DFT-r2SCAN run on monoclinic Al5GaIn2N8 (space group Cm, No. 8), Ga_i^{×}, 32-atom supercell finished: greatest distance moved by any host atom = 0.837 Å
DFT-r2SCAN run on trigonal BiIrY (space group P31m, No. 157), Y_i^{×}, 27-atom supercell finished: greatest distance moved by any host atom = 3.012 Å
DFT-r2SCAN run on monoclinic ZrAsS (space group C2/m, No. 12), N_i^{×}, 30-atom supercell finished: greatest distance moved by any host atom = 0.135 Å
DFT-r2SCAN run on hexagonal Au15Pt (space group P-6m2, No. 187), N_i^{×}, 32-atom supercell finished: greatest distance moved by any host atom = 0.416 Å